Q: What does AM05 give for La2B4O8BrCl [P1]?
A: The ΔH_f is -2.72 eV per atom.

Q: What does DFT-PBEsol give for ordered Ga₀.₈Al₀.₂P [I4̄m2, tetragonal]?
A: The ΔH_f is -0.44 eV per atom.

Task: estimate the r²SCAN+D3(BJ) result for NbWS2Te2 [Cm].
Answer: ΔH_f -0.68 eV per atom

Task: estimate the PBE+D3(BJ) result for W₂MoS₆ (tungsten molybdenum sulfide) [Cm, monoclinic].
Answer: ΔH_f -0.97 eV per atom

Task: estimate the MACE-MPA-0 (machine-learned potential) result for a two-dimensional (2D) nanosheet of FeTaSe₄ (iron tantalum selenide) [Cm, monoclinic] (number of layers: 1) (remark: doubtful: it includes the strain energy of another functional's geometry).
Answer: ΔH_f -0.50 eV per atom

Q: What does DFT-PBEsol give for chalcopyrite AlAgSe₂ [I4̄2d, tetragonal]?
A: The ΔH_f is -0.57 eV per atom.

Q: What does DFT-PBE give for BaFe₂Se₃ (barium iron selenide) [Pnma, orthorhombic] (remark: not the ground state; doubtful: it includes the strain energy of another functional's geometry)?
A: The ΔH_f is -0.78 eV per atom.

Q: What does r²SCAN+rVV10 give for In₂GaN₃ (indium gallium nitride) [Cmc2₁, orthorhombic]?
A: The ΔH_f is -0.30 eV per atom.

Q: What does DFT-PBEsol give for LiSiTaO₅ [C2/c, monoclinic]?
A: The ΔH_f is -2.83 eV per atom.

Q: What does MACE-MPA-0 (machine-learned potential) give for HfSnO₄ (hafnium tin oxide) [Pmma, orthorhombic]?
A: The ΔH_f is -2.59 eV per atom.

Q: What does RPBE give for FeB-type TiSi (remark: doubtful: it includes the strain energy of another functional's geometry)?
A: The ΔH_f is -0.71 eV per atom.
Experimentally, it has a formation enthalpy of -39.2 kcal/mol (298 K).

Task: estimate the LAK result for ScGa₂AlO₆ (scandium gallium aluminum oxide) [R3, rhombohedral] (remark: doubtful: it includes the strain energy of another functional's geometry).
Answer: ΔH_f -2.85 eV per atom

Task: estimate the MACE-MPA-0 (machine-learned potential) result for YSc2N3 [P4/mmm].
Answer: ΔH_f -1.82 eV per atom

Task: estimate the DFT-r2SCAN result for Fe2P-type Pt2Ge [P-62m].
Answer: ΔH_f -0.36 eV per atom

Q: What does r²SCAN+rVV10 give for TaScN₂O [Cmmm, orthorhombic] (remark: doubtful: it includes the strain energy of another functional's geometry)?
A: The ΔH_f is -2.15 eV per atom.

Task: estimate the DFT-PBEsol result for Hf₂TiN₃ (hafnium titanium nitride) [R32, rhombohedral].
Answer: ΔH_f -1.56 eV per atom